Calculations on a neutral Sn vacancy (site 1 of 3) in SnSiC2 (space group P3m1) (36-atom cell) with DFT (PBEsol) (remark: doubtful: the moment doesn't fit the electron count, so bands are partly filled on this k-mesh) yield a net spin moment of the cell of 2.25 μB and a largest spin moment on one atom of 0.209 μB.

With DFT (PBEsol), we obtain for a (1 1 0) slab of SnS₂ (stannic sulfide) (space group I4̄2d, No. 122) (film thickness 6.1 Å) an electron affinity of 5.4 eV. Measurements on SnS2 (P-3m1) find an electron affinity of 4.16 eV (single crystal, 300 K, slight surface contamination, possible band bending, XPS and IPES).